* fully oxygen-covered TiN(111), with the O adatoms extending the N sublattice and a third of them carrying H, N atom (in C8H27MoN4; bonded to H, 2 C and Mo; donating 2 H bonds to O; one of 3 alike) of reacted Mo(NMe2)4 (turned into C8H27MoN4 (with H3 from the slab, on O)), adsorbed at a surface density of 1.08 × 10¹⁴ per cm²: RPBE ΔSCF on r2SCAN+rVV10 geometries (remark: its lab check passed, but had no case like this; an idealized termination; other products may be lower; the hole is probably overscreened in this small cell) core-level N 1s binding energy (from the Fermi level, calibrated to one measured line) 400.39 eV, core-level N 1s binding-energy shift (relative to the substrate's own line) 3.17 eV
* (101)-oriented α-cristobalite SiO2 with a single-silanol surface concentration of 4.9 × 10¹⁴ cm⁻², N atom (in C4H14N3Zr; bonded to 2 C and Zr; one of 2 alike) of the adsorbed product of the step O-Zr(NMe2)3* + NH3 → O-Zr(NH2)(NMe2)2* + HNMe2 (earlier: Zr(NMe2)4 binds at O-H and loses NMe2 as HNMe2), adsorbed at a surface density of 0.61 × 10¹⁴ per cm²: r2SCAN ΔSCF on r2SCAN+rVV10 geometries (remark: its lab check passed, but had no case like this; the product may have lower forms) core-level N 1s binding energy (from the vacuum level of the adsorbate-free surface, calibrated to one measured line) 403.02 eV
* adsorbate-free Ir(111), N atom (bonded to 2 C and Ti, and to Ir of the surface; one of 3 alike) of intact adsorbed Ti(NMe2)4, adsorbed at a surface density of 0.98 × 10¹⁴ per cm²: r2SCAN ΔSCF on r2SCAN+rVV10 geometries (remark: its lab check passed, but had no case like this) core-level N 1s binding energy (from the Fermi level, calibrated to one measured line) 398.67 eV
* Si(100)-(2×1) with one NH2 and one H coadsorbed on each dimer in a non-alternating arrangement along the row, surface N atom (bonded to 2 H and Si, and to Al of the adsorbate; donating an H bond to N; 0.1 Å below the adsorbate-free surface's top heavy atom) beside intact adsorbed AlCl3, adsorbed at a surface density of 0.85 × 10¹⁴ per cm²: HSE06 ΔSCF on r2SCAN+rVV10 geometries (remark: its lab check passed, but had no case like this) core-level N 1s binding energy (from the vacuum level of the adsorbate-free surface, calibrated to one measured line) 403.80 eV
* β-Si3N4(10-10) surface with 4.5 NH2 and 4.5 NH groups per nm², surface N atom (bonded to H and 2 Si; 2.2 Å below the surface's top heavy atom; one of 6 alike): r2SCAN ΔSCF on r2SCAN+rVV10 geometries (remark: its lab check passed, but had no case like this) core-level N 1s binding energy (from the vacuum level, calibrated to one measured line) 401.51 eV, core-level N 1s binding-energy shift (relative to the substrate's own line) 0.16 eV, initial-state part of the N 1s shift (relative to the substrate's own line) -0.26 eV, final-state (screening) part of the N 1s shift (relative to the substrate's own line) 0.42 eV
* AlN(10-10) with one NH2 adsorbed at each top-layer Al site and one H at each top-layer N site, surface N atom (bonded to H and Al, and to Si of the adsorbate; accepting an H bond from N, donating an H bond to N; 0.1 Å above the adsorbate-free surface's top heavy atom) beside the adsorbed product of the step N-H* + SiMe3(NMe2) → N-SiMe3* + HNMe2, adsorbed at a surface density of 1.08 × 10¹⁴ per cm²: PBEsol ΔSCF on r2SCAN+rVV10 geometries (remark: its lab check passed, but had no case like this; the product may have lower forms) core-level N 1s binding energy (from the vacuum level of the adsorbate-free surface, calibrated to one measured line) 401.29 eV, core-level N 1s binding-energy shift (relative to the substrate's own line) 0.34 eV
* clean α-Al2O3(0001) slab, N atom (bonded to N and C) of intact adsorbed benzotriazole, adsorbed at a surface density of 0.73 × 10¹⁴ per cm²: HSE06 ΔSCF on r2SCAN+rVV10 geometries (remark: its lab check passed, but had no case like this; less sure, as electrons probably drifted into a level that the hole pulls down) core-level N 1s binding energy (from the vacuum level of the adsorbate-free surface, calibrated to one measured line) 405.13 eV
* bare Mo(110), N atom (bonded to 3 Si, and to Mo of the surface) of intact adsorbed trisilylamine, coverage 0.89 per nm²: r2SCAN ΔSCF on r2SCAN+rVV10 geometries (remark: its lab check passed, but had no case like this; partly dissociated, with a bond stretched by over 18%; at best metastable, as a reacted form is lower) core-level N 1s binding energy (from the Fermi level, calibrated to one measured line) 397.37 eV
* adsorbate-free W(110), N atom (in C6H18HfN3; bonded to 2 C and Hf, and to W of the surface; one of 2 alike) of the adsorbed product of the step Hf(NMe2)4 → Hf(NMe2)3* + NMe2*, adsorbed at a surface density of 0.88 × 10¹⁴ per cm²: RPBE ΔSCF on r2SCAN+rVV10 geometries (remark: its lab check passed, but had no case like this; the product may have lower forms) core-level N 1s binding energy (from the Fermi level, calibrated to one measured line) 398.70 eV
* (2×2)-O/Ru(0001) (0.25 ML, hcp hollow), N atom (bonded to H, C and N) of intact adsorbed benzotriazole, adsorbed at a surface density of 0.99 × 10¹⁴ per cm²: PBEsol ΔSCF on r2SCAN+rVV10 geometries (remark: its lab check passed, but had no case like this) core-level N 1s binding energy (from the Fermi level, calibrated to one measured line) 400.57 eV
* bare CoSi2(111), ending in a Si-Co-Si trilayer, N atom (bonded to H and 2 C) of intact adsorbed pyrrole, coverage 0.91 per nm²: RPBE ΔSCF on r2SCAN+rVV10 geometries (remark: its lab check passed, but had no case like this) core-level N 1s binding energy (from the Fermi level, calibrated to one measured line) 399.85 eV
* hydroxylated monoclinic HfO2(-111), with 2.3 terminal OH and 2.3 bridging OH per nm², N atom (in C4H11HfN2; bonded to 2 C and Hf, and to Hf of the surface; N-C 1.47 to 1.48 Å, N-Hf 2.16 Å, N-surface Hf 2.55 Å) of the adsorbed product of the step O-Hf(NMe2)3* → O-Hf(NMe2)(NMeCH2)* + HNMe2 (earlier: Hf(NMe2)4 binds at O-H and loses NMe2 as HNMe2), coverage 0.76 per nm²: HSE06 ΔSCF on r2SCAN+rVV10 geometries (remark: its lab check passed, but had no case like this; the product may have lower forms) core-level N 1s binding energy (from the vacuum level of the adsorbate-free surface, calibrated to one measured line) 403.43 eV